a-InGaZnO4 at a low density of 5.24 g/cm³, H atom (neighbours Ga at 1.59 Å (which has 3 O), Zn at 1.98 Å (3 O); nearest O at 2.82 and 2.84 Å) at an O vacancy holding one H (charge +1; as H on metal; the missing O was bonded to 2 Ga and 1 Zn; nearest metals Ga at 1.8 Å, Zn at 2.0 Å, Ga at 2.7 Å, Zn at 3.1 Å and Zn at 3.6 Å) | HSE06 on r²SCAN geometries (remark: such values missed their lab check, which had only other elements; a learned potential made the glass) | ²H quadrupole coupling C_Q (eQV_zz/h) 0.072 MHz | quadrupolar asymmetry 0.19